DFT results

Nb incorporated on the Ga sublattice (Nb_Ga) in h-gallium(II) telluride (site fraction 1/16) was studied in HSE06+D3(BJ) (remark: doubtful: a missing or small moment may come from starting with too little spin, or none), where its calculated ε(lowest unoccupied) − ε(highest occupied) equals 0.000 eV.
Se incorporated on the I sublattice (Se_I) in trigonal I6PbTh [P-31c, no. 163] (site fraction 1/24) was studied in r2SCAN+rVV10, where its M_tot per cell equals 1 μ_B and its largest local spin magnetic moment μ_spin equals 0.503 μ_B.
A 2D sheet of monoclinic BiSb2ScSe6 [Cm, no. 8] (2L) was studied in rVV10, where its cleavage energy E_cl equals 0.43 J/m².
Within rVV10, Hf2TiTe6 [C2/m] is found to have a bulk modulus K of 28 GPa.
trigonal CN4VW4 [P3m1, no. 156] was studied in optB88-vdW, where its N(E) within ~0.4 eV of E_F equals 0.416 states/eV per atom.
Within DFT (LDA), orthorhombic AuBa8Cu5Zn2 [Fmm2, no. 42] is found to have a N(E) within ~0.4 eV of E_F of 0.768 states/eV per atom.
GdPd2Si3 [P6/mmm] was studied in PET-OMat-S (machine-learned potential), where its atomic volume equals 16.7 Å^3/atom.
Within DFT-PBEsol, a (110) film of RaTe (about 13 Å thick, with Sr for the outermost Ra) is found to have an electron affinity (EA) of 2.98 eV.
A (001)-oriented surface of tetragonal Pd4Si2Sr [P42/mnm, no. 136] (film thickness 7.5 Å) was studied in hybrid DFT (HSE06), where its calculated VBM–CBM gap equals 0.00 eV.
Within DFT-PBEsol, neutral interstitial N (N_i) in hexagonal InNi3Sn5 [P6/mmm, no. 191] (27-atom simulation cell, with respect to the elemental phases) (remark: doubtful: it relaxed to a cell whose proportions differ from the given one's by over 8%) is found to have a defect formation energy of 1.06 eV.
Within hybrid DFT (HSE06), Li incorporated on the Be sublattice (Li_Be) (site 1 of 2) in monoclinic As2Be [C2/c, no. 15] (doped with 6.25% lithium) is found to have a calculated largest E_g near the Fermi energy of 0.799 eV and a calculated ε(lowest unoccupied) − ε(highest occupied) of 0.000 eV.
Within DFT-PBEsol, a neutral vacancy on the As sublattice (V_As) in Nowotny–Juza lithium zinc arsenide (48 atoms per supercell) is found to have a calculated ε(lowest unoccupied) − ε(highest occupied) of 0.000 eV.